Computed values

crystal & symmetry & case & method & max. displacement of host atoms [angstrom] \\
\hline
tetragonal Cd2SnGeAs4 & I-42m, tetragonal & point defect Cu_i[0], 32-atom cell & r2SCAN & 0.102 \\